According to r²SCAN with a full core hole, an O atom (neighbours Zn at 2.04 Å (which has 4 O), In at 2.08 Å (5 O), Zn at 2.09 Å (4 O), In at 2.11 Å (5 O); 2.75 Å from the defect) at an O vacancy (charge 0; the missing O was bonded to 2 In and 1 Zn; nearest metals Zn at 1.7 Å, In at 1.8 Å, In at 2.2 Å, Zn at 2.7 Å and Zn at 3.1 Å) in amorphous InGaZnO4 (1 eV broadening, energy scale calibrated to ZnO's measured peak) (remark: such values missed their lab check; a learned potential made the glass) has an onset of the O K-edge absorption (where the cross-section reaches 0.25 Mb) of 531.31 eV, a centroid of the O K-edge absorption (over 528 to 548 eV) of 538.58 eV, a peak energy of the O K-edge absorption (1st of 3 peaks) of 532.4 eV, a peak energy of the O K-edge absorption (2nd of 3 peaks) of 535.5 eV and a peak energy of the O K-edge absorption (3rd of 3 peaks) of 538.2 eV.
At the B3LYP-D4/C-PCM level, the fourth transition state in the aqueous cleavage of the Si-O bond of SiF3-OSi(OH)F2 (a cluster model of SiO2) by HF (3 further explicit waters, etchant at 1 mol/L, associative path; at this point: Si-O breaks and H transfer) shows a Si-O distance (bond to the leaving group) of 2.586 Å and a magnitude of the imaginary frequency of 216 cm-1.
At the r²SCAN-D4//ωB97X-D3(BJ) level, the HfCl3⁻ + OCH2CF3 channel of dissociative attachment to HfCl3(OCH2CF3) in the gas phase (remark: not checked against measurements) shows a thermochemical threshold energy at 0 K of 4.10 eV.
According to r²SCAN + T-matrix and Boltzmann transport, an arsenic dopant on a carbon site (As_C) in 4H-silicon carbide (P63mc) (4H, hex. C site, net charge +1, 1E+20 defects/cc, excl. free-carrier scattering) (remark: this method missed its lab check on dopants that give free carriers; the defect's scattering is probably a little low) has a mean phonon-defect scattering rate (2 THz) of 0.50 ns⁻¹, a mean phonon-defect scattering rate (3 THz) of 3.6 ns⁻¹, a mean phonon-defect scattering rate (4 THz) of 23 ns⁻¹, a mean phonon-defect scattering rate (6 THz) of 330 ns⁻¹, a mean phonon-defect scattering rate (8 THz) of 95 ns⁻¹ and a mean phonon-defect scattering rate (12 THz) of 84 ns⁻¹.
According to ωB97M-V//ωB97X-D3(BJ), gaseous TaI5 (name: tantalum pentaiodide) has a Ta 5d share of the extra electron's orbital in the relaxed anion of 69 %, a I 5p share of the extra electron's orbital in the relaxed anion of 27 %, a share of the extra electron's orbital in the relaxed anion that lies outside the free atoms' occupied shells of 4 % and a root-mean-square radius of the extra electron's orbital in the relaxed anion of 1.9 Å.
At the optB88-vdW//r²SCAN+rVV10 level, the reaction Mo(CO)6 → Mo(CO)5* + CO at a full inhibitor layer of (dimethylamino)dimethyl(octyl)silane (bound by SiMe2(nOct)(NMe2) + H* → SiC10H23* + C2H7N; 2.7 per nm²) on amorphous Al2O3 with 7.2 OH per nm² (1.11 nm² cell) (remark: not checked against measurements; from a constrained structure, not a true saddle; one patch of a glass that a learned potential made; the slab has a lower form) shows a transition-state energy (relative to the separated reactants) of 5.58 eV and an activation barrier (from the adsorbed state) of 6.63 eV.
According to HISS, a zinc dopant on a silicon site (Zn_Si) in α-quartz silica (P3221) (μ_tot(q = 0) = 0 μB, μ_tot(q = -1) = 1 μB) (remark: a lower electronic state was found; one vibration describes it poorly; such barriers missed their lab check, and real ones can be far lower) has a classical capture barrier from the configuration-coordinate curves (electron capture at charge 0) of 0.00 eV, a Marcus capture barrier (electron capture at charge 0) of 0.13 eV, a classical capture barrier from the configuration-coordinate curves (hole capture at charge -1) of 0.06 eV and a Marcus capture barrier (hole capture at charge -1) of 0.13 eV.
According to r²SCAN-D4//ωB97X-D3(BJ), the gas-phase dissociative electron attachment e⁻ + AlF3(NCMe) → AlF2(NCMe) + F⁻ (NCMe: acetonitrile) (remark: not checked against measurements) has a thermochemical threshold energy at 0 K of 3.69 eV.
At the r²SCAN+rVV10 level, a shorted capacitor of wurtzite Al0.67Sc0.33N (0001) between Ti-ended TiN(111) electrodes (8 cation planes thick, ordered alloy with zigzag chains of the rarer cation, rock-salt TiN strained to fit the film, abrupt single-domain model, with 1/3 N removed for each outermost cation at its top interface, polarized toward the top interface, at the interface that the polarization points away from) (remark: not checked against measurements; the electrode is strained by up to 5.6%) shows a distance from the film's outermost cations to the electrode's first plane of 2.46 Å, a buckling of the electrode's first plane of 0.08 Å, a Bader charge of the nearer half of the electrode of 5.68 e/nm², a mean Bader charge of the film's outermost N of -2.19 e and a greatest height of the film's N beyond its outermost cations of 0.84 Å.
At the HISS level, interstitial H in amorphous In-Ga-Zn oxide (In:Ga:Zn = 2:3:1) (174-atom sample no. 7) (remark: a learned potential made the glass; not checked against measurements) shows a transition level below conduction band (+1/-1, between each charge's most stable site, counting only the hydride at -1) of -0.41 eV and a transition level below conduction band (+1/-1, between each charge's most stable site) of -0.41 eV.
According to LDA, wurtzite-type Al0.75Sc0.25N containing Hf at 12.5% of cation sites and charge-balancing cation vacancies at 4.17% of cation sites (fully relaxed, single Al28Sc12Hf6N48 SQS) has a static permittivity perpendicular to c (at fixed strain) of 10.38 and a static permittivity along c (at fixed strain) of 18.65.
According to r²SCAN+rVV10, the 2D heterojunction of monolayer PtS2 and polar α-In2Se3-structured monolayer Ga2S3 (1×1-on-1×1 interface, polar layer strained to the common lattice, its dipole oriented away from the PtS2 adjoining its hexacoordinate side) (remark: not checked against measurements) has a valence band maximum relative to the vacuum above (at 0.27 of the way from Γ to K) of -6.547 eV, a share of the valence band maximum on layer 1 from the bottom of 11 %, a share of the valence band maximum on layer 2 from the bottom of 89 %, a conduction band minimum relative to the vacuum above (at M) of -5.060 eV, a share of the conduction band minimum on layer 1 from the bottom of 97 % and a share of the conduction band minimum on layer 2 from the bottom of 3 %.
At the PBEsol (partly with r²SCAN force constants) + T-matrix and Boltzmann transport level, a sodium dopant on a zinc site (Na_Zn) in ZnO (zinc oxide) (defects of charge -1 at 1×10²⁰ cm⁻³, no scattering by free electrons or holes, mean over crystal directions) (remark: the same calculation in r2SCAN missed its lab check on dopants that give free carriers) shows a lattice thermal conductivity at 300 K (with only the defect's mass change) of 42.4 W/(m K).
According to optB88-vdW//rev-vdW-DF2, CH3C(N)NCH(CH2)CH2(a) → CH3C(N)NCH(CH)CH2(a) + H(a) on CoAl(110)-Al/Co (remark: the same calculation in rev-vdW-DF2 missed its lab check) has an activation barrier from the adsorbed reactant of 0.52 eV.
According to r2SCAN, the hcp Ru(0001) / about 10 Å of melt-quenched W2N / hcp Ru(0001) junction (mean of 3 small samples, listed from the bottom up, close-packed rows parallel) (remark: this method missed its lab check; a learned potential made the glass; it has moments that may be an artifact) has a rigid work of separation (at the weakest rigid cut) of 5.18 J/m² and a relaxed work of separation (at the weakest rigid cut) of 3.51 J/m².
At the a collision-limit estimate on PBE0-D3(BJ) level, the gas-phase reaction ZrCl3(NEt2) → ZrCl2(NEt2) + Cl (remark: not checked against measurements) shows a log10 of an upper bound on the high-pressure rate constant in s⁻¹ (200 °C) of -36.3, a log10 of an upper bound on the high-pressure rate constant in s⁻¹ (300 °C) of -27.0 and a log10 of an upper bound on the high-pressure rate constant in s⁻¹ (400 °C) of -20.4.
At the RPBE level, Ge (Fd-3m) (under a constant hydrostatic pressure of 4 GPa, in tension along [100], other stresses relaxed, stress and strain counted from the hydrostatic state) (remark: not checked against measurements) shows an ideal tensile strength (first peak of the true stress) of 15.7 GPa and an engineering tensile strain at the peak stress of 23.6 %.
According to scalar-relativistic PBE0, an isolated neutral V–Ge atom pair (lowest state found, classical two-body scattering using the repulsive portion of V(R), COM collision energy) (remark: not checked against measurements) has a momentum-transfer cross section (at 100 eV) of 3.68 Å², a momentum-transfer cross section (at 300 eV) of 2.23 Å², a momentum-transfer cross section (at 1000 eV) of 1.12 Å² and a momentum-transfer cross section (at 3000 eV) of 0.574 Å².
At the r²SCAN+rVV10 level, one Ca atom on defect-free freestanding single-layer 1T-HfS2 (adatom at its binding site) (remark: this method missed its lab check) shows a distance from the sheet's mid-plane of 3.01 Å.
At the HSE06 level, a Si atom (bonded to 1 H at 1.60 Å and 3 Si at 2.33 to 2.35 Å; bonded to the added H; 7.0 Å into the Si from the Si/SiO2 interface at the channel's lower face) at interstitial H (charge +1; 7.8 Å into the Si from the Si/SiO2 interface at the channel's lower face) in a stack of HfO2/SiO2 on Si(001) (remark: one small model of the interface) shows an intrinsic-atomic-orbital (IAO) charge of Si (ground state) of 0.22 e.
At the r2SCAN level, the silicon-vacancy pair (Si_Ge–V_Ge) in tetragonal germanium dioxide (energetically preferred configuration in each charge state) (remark: the supercell may bias an open shell's anisotropy; not checked against measurements) shows a slope of the formation energy with tensile biaxial strain in the (001) plane (charge -3, Fermi level at the valence band top) of -168 meV/%, a slope of the formation energy with tensile strain under uniaxial stress along [100] (charge -3, Fermi level at the valence band top, minimum over orientations) of -54 meV/% and a slope of the formation energy with tensile strain under uniaxial stress along [100] (charge -3, Fermi level at the valence band top, maximum over orientations) of -35 meV/%.
At the r2SCAN level, an In atom (bonded to 7 O; to 6 O without the defect; 2.88 Å from the defect) at interstitial H (charge -1; as a hydroxyl; nearest metals In at 2.4 Å, In at 2.5 Å, In at 2.8 Å, In at 2.9 Å and In at 2.9 Å) in amorphous In-Ga-Zn oxide (In:Ga:Zn = 4:1:1) (remark: not checked against measurements; a learned potential made the glass; it may ionize in a larger cell; metals trap two of the electrons, and in HSE06 such forms are almost never as stable as charge +1; includes a lasting rearrangement of the glass; without the cell's charged background, about 0.2 eV higher per unit of positive charge; with the core hole its sign may differ) shows an initial-state In 1s binding-energy shift (relative to its element's mean in the defect-free film) of 0.00 eV and an initial-state In 1s binding-energy shift (relative to the same atom without the defect) of 0.34 eV.
According to transition-state theory on rev-vdW-DF2//r²SCAN+rVV10 (no better than guessing on published processes), the initial uptake of tricarbonyl(trimethylenemethane)ruthenium after the inhibitor butylphosphonic acid (100 Pa; a full layer wherever it stays) on H-terminated Si(100)-(2×1) (one H per dimer atom) vs. a-SiO2 (4.1 OH/nm²) (partial pressure of the precursor: 10 Pa) (remark: this method missed its lab check on sticking probabilities; first steps on ideal surfaces, not a film's selectivity; one patch of a glass that a learned potential made; the reference surface relaxed to a lower form; the slab has a lower form; this approach missed its lab check on selectivity; uptake on H-terminated Si is rough; uptake on SiO2 may be too high) has a log10 of the uptake rate on H-terminated Si over that on SiO2 (150 °C) of 4.8 and a log10 of the uptake rate on H-terminated Si over that on SiO2 (250 °C) of 4.3.
According to r²SCAN+rVV10, tetragonal (P42/nmc) ZrO2:Ba with Ba at a cation-site fraction of 3.12% and compensating V_O at an O-site fraction of 1.56% (in-plane cell vectors of the polar phase's (111) plane scaled by -1% biaxial strain, own orientation of lowest energy, one special quasi-random Zr31BaO63 cell) has a mean Born effective charge of Ba of 2.83 e, a mean Born effective charge of Zr of 5.42 e and a mean Born effective charge of O of -2.71 e.